DFT results

- ceria (CeO2), Sc substitutional on Ce (Sc_Ce), net spin moment: 3 μB for charge +2, 2 μB for charge +1: HISS (remark: the same atoms are lower as another defect; the carrier changes its orbital on the way; a real capture probably passes through an excited state; such barriers missed their lab check, and real ones can be far lower) Marcus barrier for electron capture in charge state +2 0.77 eV, hole capture barrier Eb (classical, CCD, initial charge state q = +1) 0.00 eV, Marcus-theory energy barrier to hole capture, initial charge +1 0.00 eV
- polar orthorhombic hafnium oxide (Pca2_1), N substitutional on O (N_O), 3-fold Hf-coordinated O site, mean distance 2.10 Å, total magnetic moment 1 μB for q = +2 and 0 μB for q = +1, metastable configuration for q = +2: r2SCAN (remark: from an extrapolated curve; such barriers missed their lab check, and real ones can be far lower) Marcus barrier for electron capture in charge state +2 1.67 eV, hole capture barrier Eb (classical, CCD, initial charge state q = +1) 0.04 eV, Marcus-theory energy barrier to hole capture, initial charge +1 0.05 eV
- diamond cubic silicon, complex of substitutional Au and C in an interstitial position (Au_Si–C_i), net spin moment: 1 μB for charge 0, 0 μB for charge -1: HISS (remark: the spin is unsure; the same atoms are lower as another defect; may be a broken-symmetry spin state; other motions may carry the capture; such barriers missed their lab check, and real ones can be far lower) Marcus-theory energy barrier to hole capture, initial charge -1 0.82 eV
- anatase titanium dioxide, Ti vacancy (V_Ti), N↑ − N↓ equivalent to 2 μB at q = 0 and 1 μB at q = -1, higher-lying local minimum at q = 0: DD-r2SCAN (remark: one charge is never the lowest (negative U); one vibration describes it poorly; from an extrapolated curve; such barriers missed their lab check, and real ones can be far lower) Marcus barrier for electron capture in charge state 0 0.12 eV
- wurtzite beryllium oxide (P6_3mc), Be vacancy (V_Be), net spin moment: 1 μB for charge -1, 0 μB for charge -2: DD-r2SCAN (remark: such barriers missed their lab check, and real ones can be far lower) Marcus-theory energy barrier to hole capture, initial charge -2 0.75 eV
- alpha-alumina (R-3c), Tc substitutional on Al (Tc_Al), net spin moment: 1 μB for charge +3, 2 μB for charge +2: r2SCAN (remark: one charge would lose its carrier to a band; from an extrapolated curve; such barriers missed their lab check, and real ones can be far lower) Marcus-theory energy barrier to hole capture, initial charge +2 0.31 eV
- β-silicon nitride (P6_3/m), complex of an Al substitutional on Si and a C substitutional on Si (Al_Si–C_Si), N↑ − N↓ equivalent to 1 μB at q = 0 and 0 μB at q = -1, higher-lying local minimum at q = 0: HISS (remark: such barriers missed their lab check, and real ones can be far lower) Marcus-theory energy barrier to hole capture, initial charge -1 0.03 eV
- rhombohedral perovskite lanthanum aluminate, Ni substitutional on Al (Ni_Al), net spin moment: 0 μB for charge +1, 1 μB for charge 0: HSE06 (remark: such barriers missed their lab check, and real ones can be far lower) Marcus barrier for electron capture in charge state +1 2.06 eV, hole capture barrier Eb (classical, CCD, initial charge state q = 0) 0.00 eV, Marcus-theory energy barrier to hole capture, initial charge 0 0.00 eV
- bixbyite indium oxide, N substitutional on O (N_O), net spin moment: 0 μB for charge +1, 1 μB for charge 0: HSE06 (remark: one charge is never the lowest (negative U); a lower electronic state was found; one vibration describes it poorly; from an extrapolated curve; such barriers missed their lab check, and real ones can be far lower) Marcus barrier for electron capture in charge state +1 0.26 eV
- low quartz (silica), complex of a P substitutional on Si and H in an interstitial position (P_Si–H_i), N↑ − N↓ equivalent to 1 μB at q = +1 and 0 μB at q = 0, higher-lying local minimum at q = 0: HSE06 (remark: it has rearranged away from the named sites; one charge is never the lowest (negative U); one vibration describes it poorly; such barriers missed their lab check, and real ones can be far lower) Marcus barrier for electron capture in charge state +1 1.32 eV, hole capture barrier Eb (classical, CCD, initial charge state q = 0) 0.41 eV, Marcus-theory energy barrier to hole capture, initial charge 0 0.09 eV
- zinc-blende AlAs (F-43m), Cr on Al's site, net spin 2 μB at charge +1 and 3 μB at charge 0: HISS (remark: may be a broken-symmetry spin state; such barriers missed their lab check, and real ones can be far lower) Marcus-theory energy barrier to hole capture, initial charge 0 0.03 eV
- 4H-silicon carbide (P6_3mc), complex of Si on the C site and the C vacancy (Si_C–V_C), kk configuration on C sites, total magnetic moment 0 μ_B for q = +2 and 1 μ_B for q = +1: DD-r2SCAN (remark: such barriers missed their lab check, and real ones can be far lower) Marcus barrier for electron capture in charge state +2 1.26 eV, hole capture barrier Eb (classical, CCD, initial charge state q = +1) 0.38 eV, Marcus-theory energy barrier to hole capture, initial charge +1 0.27 eV